Simulation summary

## MoNi in Pmma, orthorhombic
optB88-vdW results
remark: without LO-TO splitting
highest-frequency Γ mode without LO–TO splitting: 245 cm^-1